Simulation summary

| Compound | Symmetry | Case | Functional | Result |
|---|---|---|---|---|
| GaAlZnSe4 | I-4, no. 82 | - | HSE06@PBE | calculated largest energy gap near the Fermi level 2.880 eV; calculated energy gap between occupied and unoccupied states 2.880 eV |
| SnZrTiS6 | - | 2D form | rev-vdW-DF2 | ionization potential (IP) 6.50 eV |